Computed values

## S in place of one Ni atom 0.1 Å below the Ni/Si-terminated NiSi(010) surface, axes b < a < c, S relaxes off the site
rev-vdW-DF2 results
remark: metastable, as the impurity lies lower away from the site
Δz of S from the topmost clean-surface atoms (positive outward): 0.84 angstrom
deviation of the sulfur atom from the regular lattice position: 2.02 angstrom
nearest S–Si separation: 2.20 angstrom
nearest S–Ni separation: 2.49 angstrom
S Bader charge: -1.09 e
maximum displacement of the host atoms: 0.56 angstrom

## subsurface sulfur occupying an interstitial position in Si-terminated tetragonal WSi2(112), 1.2 S atoms/nm², most stable site up to 2.15 Å deep
rev-vdW-DF2 results
remark: metastable, as a structure with a displaced host atom lies over 1 eV lower
Δz of S from the topmost clean-surface atoms (positive outward): -1.91 angstrom
nearest S–Si separation: 2.18 angstrom
nearest S–W separation: 2.25 angstrom
S Bader charge: -1.40 e

## sulfur replacing one molybdenum atom 1.7 Å beneath the silicon-terminated (10-11) face of hexagonal MoSi2, S relaxes off the site
rev-vdW-DF2 results
remark: metastable, as the impurity lies lower away from the site
Δz of S from the topmost clean-surface atoms (positive outward): 0.31 angstrom
deviation of the sulfur atom from the regular lattice position: 2.36 angstrom
nearest S–Si separation: 2.14 angstrom
S Bader charge: -1.00 e
maximum displacement of the host atoms: 0.93 angstrom

## S-substituted NiAl(100) (Al-terminated, one Al → S, site depth 2.9 Å)
rev-vdW-DF2 results
remark: run without spin, though it may be magnetic
Δz of S from the topmost clean-surface atoms (positive outward): -3.30 angstrom
deviation of the sulfur atom from the regular lattice position: 0.45 angstrom
nearest S–Ni separation: 2.25 angstrom
nearest S–Al separation: 2.48 angstrom
S Bader charge: -0.98 e
maximum displacement of the host atoms: 0.82 angstrom